First-principles data

Task: estimate the ωB97X-D3(BJ) result for the addition reaction WOCl$_4$ + HCOOH → W(HCOO)(OH)Cl$_4$ in the gas phase.
Answer: H-O distance (broken bond, in the product) 6.40 Å, H-O Mayer bond order (broken bond, in the product) 0.00, W-O distance (new bond in the product) 1.86 Å, W-O Mayer bond order (new bond in the product) 1.18, H-O distance (new bond in the product) 0.97 Å and H-O Mayer bond order (new bond in the product) 0.91

Task: estimate the r²SCAN result for vacancy-mediated chromium diffusion in Ru$_2$Al$_3$ (I4/mmm) (on Ru's site, paired with a vacancy of Ru) (remark: this method missed its lab check; an upper bound).
Answer: activation energy of diffusion at a fixed vacancy concentration 3.08 eV

Task: estimate the LAK on r2SCAN geometries result for a Zn atom (bonded to 4 O; 3.79 Å from the defect) at an O vacancy holding one H (charge -1; as H on metal; the missing O was bonded to 1 In, 1 Ga and 1 Zn; nearest metals Ga at 1.7 Å, In at 2.2 Å, Zn at 2.4 Å, Zn at 3.1 Å and Zn at 3.2 Å) in amorphous In-Ga-Zn oxide (In:Ga:Zn = 1:1:2) (remark: such values missed their lab check; a learned potential made the glass; it may ionize in a larger cell; metals trap two of the electrons, and in HSE06 such forms are almost never as stable as charge +1).
Answer: quadrupole coupling C_Q of ⁶⁷Zn -9.7 MHz

Q: What does HSE give for lanthanum on the aluminum site in sapphire (Al$_2$O$_3$) (in its lowest form at each charge) (remark: not checked against measurements)?
A: The transition level above valence band (+1/0) is 0.78 eV, the pressure coefficient of the transition level's height above the valence band (+1/0) is -4 meV/GPa and the pressure coefficient of the transition level's depth below the conduction band (+1/0) is 55 meV/GPa.

Task: estimate the HSE06 on r2SCAN geometries result for a single interstitial Ni atom in a-Ta$_2$O$_5$ (mean over cells' lowest sites) (remark: not checked against measurements; a learned potential made the glass).
Answer: transition level above valence band (+3/+2) 0.79 eV, transition level above valence band (+2/+1) 3.65 eV and transition level above valence band (+1/0) 4.33 eV

Task: estimate the r2SCAN+rVV10 result for Sn(NMe2)4 adsorbed on hydroxylated wurtzite ZnO(0001), with 5.6 bridging OH per nm² (coverage 0.92 per nm², intact) (remark: not checked against measurements; the slab has an unscreened polarization field; a bond of the surface opens).
Answer: adsorption energy (negative if bound) -2.88 eV

Task: estimate the LAK ΔSCF on r2SCAN geometries result for an O atom (neighbours In at 2.10 Å (which has 6 O), In at 2.15 Å (6 O), In at 2.18 Å (5 O), In at 2.45 Å (6 O); 2.57 Å from the defect) at interstitial H (charge -1; as H on metal; nearest metals In at 1.9 Å, In at 2.0 Å, In at 2.8 Å, In at 3.3 Å and In at 3.6 Å) in amorphous In$_2$O$_3$ (remark: not checked against measurements; a learned potential made the glass; usually not the lowest form at this charge; without the cell's charged background, about 0.2 eV higher per unit of positive charge).
Answer: core-level O 1s binding-energy shift (relative to its element's mean in the defect-free film) -0.74 eV

Q: What does rev-vdW-DF2 give for the band of the antisymmetric C-H stretch of CH3 bonded to N (mixed with the C-H stretch of CH3 bonded to N; the 3rd highest in wavenumber of 3 such; 2 modes per cell) at the reacting site after the step Hf(NMe2)4 → Hf(NMe2)3* + NMe2* on bare AlN(10-10) (0.9 nm² cell) (remark: the product may have lower forms)?
A: The mean length of the stretching bonds is 1.112 Å.